Relaxed structures from a DFT study of the aqueous oxidation of the In-Sb bond of In(OH)2(H2O)-SbH2 (a cluster model of InSb) by H2O2; 3 further explicit waters, multistep oxidation

They can include metastable forms and fragments. Learned potentials proposed many of the starting structures.

The products' complex (14 H, 1 In, 8 O and 1 Sb atoms, singlet), relaxed in B3LYP-D4 in a continuum of water:
24
pbc="F F F"
O -2.337 1.117 0.145
In -0.342 0.49 0.085
O 1.512 -0.307 0.721
O 0.317 1.281 -1.782
Sb 0.16 -3.215 -0.295
O -0.981 -0.494 2.157
O -0.865 -1.502 -0.846
O 2.412 1.42 2.466
O -0.487 -0.635 -3.4
O 0.196 2.405 1.319
H -2.505 1.692 -0.616
H 2.099 -0.39 -0.045
H 2.163 0.674 1.831
H -0.078 2.152 -1.935
H -0.64 -4.141 -1.511
H 1.473 -2.913 -1.367
H -1.943 -0.606 2.219
H 0.984 2.192 1.89
H -0.826 -1.355 -1.827
H 2.314 1.048 3.355
H -0.191 0.183 -2.888
H -1.304 -0.375 -3.85
H -0.516 2.668 1.924
H -0.615 -1.389 2.25

The reactants' complex (14 H, 1 In, 8 O and 1 Sb atoms, singlet), relaxed in B3LYP-D4 in a continuum of water:
24
pbc="F F F"
O 0.929 1.766 0.012
In 1.247 -0.308 -0.146
O -2.614 0.151 1.279
O -0.766 -1.011 -0.199
Sb 3.572 -1.826 -0.246
O -0.902 1.605 2.663
O -0.656 2.736 1.798
O 1.161 -0.11 2.246
O 1.075 0.13 -2.556
O -1.592 -0.332 -2.628
H 0.756 2.144 -0.863
H -1.933 -0.306 0.695
H -3.167 0.667 0.674
H -1.626 1.102 2.177
H 3.052 -2.563 -1.711
H 2.815 -3.064 0.68
H -0.792 -1.972 -0.078
H -0.031 2.353 1.082
H 0.412 0.497 2.488
H 0.964 -0.956 2.678
H 1.527 -0.576 -3.044
H 0.109 0.018 -2.762
H -1.397 -0.61 -1.685
H -2.14 0.464 -2.555

A reactant or product on its own (6 H, 1 In, 4 O and 1 Sb atoms, singlet), relaxed in B3LYP-D4 in a continuum of water:
12
pbc="F F F"
O -1.15 -1.069 -1.962
In -0.245 0.462 -0.939
O -1.03 2.253 -1.539
O -1.201 0.186 1.105
O 1.71 0.311 -0.397
Sb 2.432 -1.063 0.888
H -0.669 -1.892 -1.782
H -0.479 2.974 -1.196
H -1.575 1.006 1.473
H -0.53 -0.111 1.75
H 1.386 -2.356 0.401
H 1.351 -0.702 2.2
